{"compound": "AuAlSe2 (gold aluminum selenide)", "space_group": "Ibam", "system": "antisite Al on the Se sublattice, in the growth that favours it most", "method": "r2SCAN+rVV10 with HSE06 band edges", "formation energy with Fermi level at valence band top (charge +3) [eV]": 5.67, "formation energy with Fermi level at valence band top (charge +2) [eV]": 5.06, "formation energy with Fermi level at valence band top (charge +1) [eV]": 4.70, "formation energy with Fermi level at valence band top (charge 0) [eV]": 5.38, "formation energy with Fermi level at valence band top (charge -2) [eV]": 7.16, "formation energy with Fermi level at valence band top (charge -3) [eV]": 8.83}
{"compound": "RhPSe", "space_group": "P2_13", "system": "As at the Se position, in the growth that favours it most", "method": "r2SCAN with HSE06 band edges", "formation energy with Fermi level at valence band top (charge 0) [eV]": 1.20, "formation energy with Fermi level at valence band top (charge -1) [eV]": 1.21}